gas-phase reaction SiCl2(PH3) → SiCl2 + PH3 by PBE0-D3(BJ) -> Si-P distance to the leaving ligand in the reactant 2.457 Å, total Wiberg-Mayer bond order to the leaving ligand 0.67, relaxed force constant of the bond that breaks 51 N/m, Bader charge on the leaving ligand in the reactant 0.11 e, electronic dissociation energy to unrelaxed fragments 72 kJ/mol